Computed values

tetragonal ordered AlP₀.₈As₀.₂ [I-4] by PBEsol => volume 21.0 Å³ per atom
tetragonal Sr₂FeVO₆ [P4/mmm] by PBEsol => volume 11.0 Å³ per atom